DFT results

At the DFT-PBE level, the (10-10) surface of MgTe [P63mc] (12.0 Å film) shows a mean distance to the nearest neighbour of 2.747 Å, a distance between the film's outermost nuclei of 11.25 Å and a shortest distance between two atoms of 2.641 Å.
At the DFT-PBEsol level, the (100) surface of Ni2InSb [Pmn21] (5.7 Å film) shows a mean distance to the nearest neighbour of 2.529 Å, a distance between the film's outermost nuclei of 4.248 Å and a shortest distance between two atoms of 2.479 Å.
According to DFT-PBE, the (100) surface of β-Sn [I41/amd] (11.9 Å film) has a mean distance to the nearest neighbour of 3.008 Å, a distance between the film's outermost nuclei of 8.958 Å and a shortest distance between two atoms of 3.008 Å.
At the rVV10 level, a freestanding sheet of trigonal Pt4O4SeS3 [#156] (1 layer thick) shows a mean distance to the nearest neighbour of 2.248 Å, a height between the outermost atoms of 2.445 Å and a lattice constant a of 6.843 Å.
According to DFT-PBEsol, a monoclinic CuAl3(010) slab [#12] (8.4 Å thick) has a mean distance to the nearest neighbour of 2.587 Å, a distance between the film's outermost nuclei of 6.885 Å and a shortest distance between two atoms of 2.475 Å.
According to DFT-PBEsol, a monoclinic FeTi2S4(001) slab [#12] (5.1 Å thick) has a mean distance to the nearest neighbour of 2.243 Å, a distance between the film's outermost nuclei of 4.446 Å and a shortest distance between two atoms of 2.205 Å.
At the DFT-PBE level, a WC-type molybdenum phosphide(11-20) slab (9.7 Å thick) shows a mean distance to the nearest neighbour of 2.428 Å, a distance between the film's outermost nuclei of 8.405 Å and a shortest distance between two atoms of 2.378 Å.
According to DFT (LDA), a chalcopyrite silver aluminum telluride(110) slab (11.0 Å thick) has a mean distance to the nearest neighbour of 2.601 Å, a distance between the film's outermost nuclei of 9.946 Å and a shortest distance between two atoms of 2.508 Å.
At the DFT-PBE level, a tetragonal Rh2Cu(101) slab [#140] (3.7 Å thick) shows a mean distance to the nearest neighbour of 2.508 Å, a distance between the film's outermost nuclei of 3.056 Å and a shortest distance between two atoms of 2.465 Å.
According to DFT-PBE, a (111)-oriented film of cobalt disilicide (~12 Å thick, outermost Si replaced by Cu) has a mean distance to the nearest neighbour of 2.289 Å and a distance from a replaced site to the nearest atom of the rest of the film of 2.353 Å.
At the DFT-PBEsol level, an orthorhombic Zr2N2O(001) slab [#62] (8.4 Å thick) shows a mean distance to the nearest neighbour of 2.036 Å, a distance between the film's outermost nuclei of 7.692 Å and a shortest distance between two atoms of 1.911 Å.
At the PBE+D3(BJ) level, a freestanding sheet of monoclinic TiSnSe4 [#10] (2 layers thick) shows a mean distance to the nearest neighbour of 2.592 Å, a height between the outermost atoms of 9.191 Å and a mean spacing of the layers of 6.007 Å.
According to DFT-PBE, the (11-20) surface of LiCuCl2 [P3m1] (7.8 Å film) has a mean distance to the nearest neighbour of 2.283 Å, a distance between the film's outermost nuclei of 6.240 Å and a shortest distance between two atoms of 2.259 Å.
According to DFT-PBEsol, the (111) surface of LuPd3 [Pm-3m] (4.6 Å film) has a mean distance to the nearest neighbour of 2.760 Å, a distance between the film's outermost nuclei of 2.261 Å and a shortest distance between two atoms of 2.759 Å.
At the DFT-PBE level, a cubic WMn2Sn(110) slab [#225] (6.5 Å thick) (remark: doubtful) shows a mean distance to the nearest neighbour of 2.558 Å, a distance between the film's outermost nuclei of 5.095 Å and a shortest distance between two atoms of 2.523 Å.
According to DFT-PBE, the (010) surface of Nb2WMo [Cmm2] (9.2 Å film) has a mean distance to the nearest neighbour of 2.739 Å, a distance between the film's outermost nuclei of 6.908 Å and a shortest distance between two atoms of 2.699 Å.